We ran TASK on interstitial H near the interface of Al2O3 on Al0.25Ga0.75N(0001) (5.0 Å into the Al0.25Ga0.75N from interface 2, the N face, (000-1), of Al0.25Ga0.75N against Al2O3, bonded to 1 Ga + 1 N at charge +1, bonded to 1 Al + 2 Ga at charge -1) (remark: one site in one model; a metastable level in HSE06; the same calculation in HSE06 missed its lab check) and found that its +1/0 trap level above the Al0.25Ga0.75N valence band edge is 3.34 eV and its 0/-1 trap level above the Al0.25Ga0.75N valence band edge is 1.52 eV.
We ran HISS on interstitial H near the interface of Si3N4 on the polar faces of Al0.25Ga0.75N (1.4 Å into the amorphous Si3N4 from interface 1, the metal face, (0001), of Al0.25Ga0.75N against Si3N4, bonded to 1 N at charge +1, bonded to 1 Si at charge -1) (remark: one site in one model; a metastable level in HSE06; the H stays a proton, with its electrons on the stack's own atoms; the same calculation in HSE06 missed its lab check) and found that its +1/0 trap level above the Al0.25Ga0.75N valence band edge is 4.46 eV.